Calculated properties

With r²SCAN+rVV10//rev-vdW-DF2, we obtain for SiF(CH₃)₃ on Ru(0001) (remark: the same calculation in rev-vdW-DF2 missed its lab check on binding energies) an adsorption free energy in the harmonic approximation at 200 °C and 10 Pa of 0.50 eV, an adsorption free energy in the harmonic approximation at 300 °C and 10 Pa of 0.73 eV and an adsorption free energy in the harmonic approximation at 400 °C and 10 Pa of 0.95 eV. Calculations on CH₃ on Ir(111) with optB88-vdW//rev-vdW-DF2 (remark: the same calculation in rev-vdW-DF2 missed its lab check on binding energies) yield an adsorption free energy in the harmonic approximation at 200 °C and 10 Pa of -1.00 eV, an adsorption free energy in the harmonic approximation at 300 °C and 10 Pa of -0.78 eV and an adsorption free energy in the harmonic approximation at 400 °C and 10 Pa of -0.55 eV. With optB88-vdW//rev-vdW-DF2, we obtain for CH3CCH adsorbed on Al-terminated γ-TiAl(110) (remark: the same calculation in rev-vdW-DF2 missed its lab check on binding energies) an adsorption free energy in the harmonic approximation at 200 °C and 10 Pa of -1.13 eV, an adsorption free energy in the harmonic approximation at 300 °C and 10 Pa of -0.86 eV and an adsorption free energy in the harmonic approximation at 400 °C and 10 Pa of -0.59 eV. With rev-vdW-DF2, we obtain for AlI on Mo(321) (remark: this method missed its lab check on binding energies) an adsorption free energy in the harmonic approximation at 200 °C and 10 Pa of -2.84 eV, an adsorption free energy in the harmonic approximation at 300 °C and 10 Pa of -2.59 eV and an adsorption free energy in the harmonic approximation at 400 °C and 10 Pa of -2.35 eV. With optB88-vdW//rev-vdW-DF2, we obtain for HiPr-amd adsorbed on Co(0001) (HiPr-amd: N,N'-diisopropylacetamidine) (remark: the same calculation in rev-vdW-DF2 missed its lab check on binding energies) an adsorption free energy in the harmonic approximation at 200 °C and 10 Pa of 0.04 eV, an adsorption free energy in the harmonic approximation at 300 °C and 10 Pa of 0.38 eV and an adsorption free energy in the harmonic approximation at 400 °C and 10 Pa of 0.72 eV. With rev-vdW-DF2, we obtain for adsorbed SiCl₃CH₃ on Si-terminated NbSi₂(101̄2) (remark: this method missed its lab check on binding energies) an adsorption free energy in the harmonic approximation at 200 °C and 10 Pa of 0.78 eV, an adsorption free energy in the harmonic approximation at 300 °C and 10 Pa of 1.02 eV and an adsorption free energy in the harmonic approximation at 400 °C and 10 Pa of 1.25 eV. With optB88-vdW//rev-vdW-DF2, we obtain for SiF₂I₂ adsorbed on the Ni/Si-terminated NiSi(111) surface (remark: the same calculation in rev-vdW-DF2 missed its lab check on binding energies) an adsorption free energy in the harmonic approximation at 200 °C and 10 Pa of 0.65 eV, an adsorption free energy in the harmonic approximation at 300 °C and 10 Pa of 0.91 eV and an adsorption free energy in the harmonic approximation at 400 °C and 10 Pa of 1.17 eV. With rev-vdW-DF2, we obtain for CH₃CHNCH₃ adsorbed on the Al/Rh-terminated RhAl(110) surface (remark: this method missed its lab check on binding energies) an adsorption free energy in the harmonic approximation at 200 °C and 10 Pa of 0.26 eV, an adsorption free energy in the harmonic approximation at 300 °C and 10 Pa of 0.54 eV and an adsorption free energy in the harmonic approximation at 400 °C and 10 Pa of 0.83 eV. Calculations on Al(CH3CH(CH2)CH3)2(N(CH3)2) adsorbed on Al/Sc-terminated Al3Sc(111) with rev-vdW-DF2 (remark: this method missed its lab check on binding energies) yield an adsorption free energy in the harmonic approximation at 200 °C and 10 Pa of -0.46 eV, an adsorption free energy in the harmonic approximation at 300 °C and 10 Pa of -0.14 eV and an adsorption free energy in the harmonic approximation at 400 °C and 10 Pa of 0.18 eV. With r²SCAN+rVV10//rev-vdW-DF2, we obtain for HMe-amd adsorbed on Ru/Si-terminated CsCl-type RuSi(110) (HMe-amd: N,N'-dimethylacetamidine) (remark: the same calculation in rev-vdW-DF2 missed its lab check on binding energies) an adsorption free energy in the harmonic approximation at 200 °C and 10 Pa of -0.07 eV, an adsorption free energy in the harmonic approximation at 300 °C and 10 Pa of 0.20 eV and an adsorption free energy in the harmonic approximation at 400 °C and 10 Pa of 0.48 eV. Calculations on adsorbed AlCl₂I on Al-terminated Al₃Ti(110) with rev-vdW-DF2 (remark: this method missed its lab check on binding energies) yield an adsorption free energy in the harmonic approximation at 200 °C and 10 Pa of -0.85 eV, an adsorption free energy in the harmonic approximation at 300 °C and 10 Pa of -0.59 eV and an adsorption free energy in the harmonic approximation at 400 °C and 10 Pa of -0.32 eV. Calculations on CH₃Cl/C54-TiSi₂(131) (Si/Ti-terminated, axis convention a < b < c) with RPBE//rev-vdW-DF2 (remark: the same calculation in rev-vdW-DF2 missed its lab check on binding energies) yield an adsorption free energy in the harmonic approximation at 200 °C and 10 Pa of 0.75 eV, an adsorption free energy in the harmonic approximation at 300 °C and 10 Pa of 0.96 eV and an adsorption free energy in the harmonic approximation at 400 °C and 10 Pa of 1.18 eV. With r²SCAN+rVV10//rev-vdW-DF2, we obtain for surface-bound MoF₄ on (101̄1)-oriented hexagonal MoSi₂ with silicon termination (remark: the same calculation in rev-vdW-DF2 missed its lab check on binding energies; the surface itself rearranges) an adsorption free energy in the harmonic approximation at 200 °C and 10 Pa of -1.26 eV, an adsorption free energy in the harmonic approximation at 300 °C and 10 Pa of -0.94 eV and an adsorption free energy in the harmonic approximation at 400 °C and 10 Pa of -0.63 eV. Calculations on adsorbed CH₃CCH on ε-TaN(101̄1) (N termination) with rev-vdW-DF2 (remark: this method missed its lab check on binding energies) yield an adsorption free energy in the harmonic approximation at 200 °C and 10 Pa of -2.20 eV, an adsorption free energy in the harmonic approximation at 300 °C and 10 Pa of -1.92 eV and an adsorption free energy in the harmonic approximation at 400 °C and 10 Pa of -1.65 eV. With RPBE//rev-vdW-DF2, we obtain for adsorbed cyclo[C(CH₂CH₃)(SiH₃)CHCHCHCH] on the Ni-terminated δ-Ni₂Si(100) surface (axes b < a < c) (remark: the same calculation in rev-vdW-DF2 missed its lab check on binding energies) an adsorption free energy in the harmonic approximation at 200 °C and 10 Pa of 0.07 eV, an adsorption free energy in the harmonic approximation at 300 °C and 10 Pa of 0.39 eV and an adsorption free energy in the harmonic approximation at 400 °C and 10 Pa of 0.71 eV. With r²SCAN+rVV10//rev-vdW-DF2, we obtain for cyclic CH₂CH₂CH₂CH₂CH₂ adsorbed on Si-terminated CoSi₂(111) (remark: the same calculation in rev-vdW-DF2 missed its lab check on binding energies) an adsorption free energy in the harmonic approximation at 200 °C and 10 Pa of 0.74 eV, an adsorption free energy in the harmonic approximation at 300 °C and 10 Pa of 0.97 eV and an adsorption free energy in the harmonic approximation at 400 °C and 10 Pa of 1.19 eV.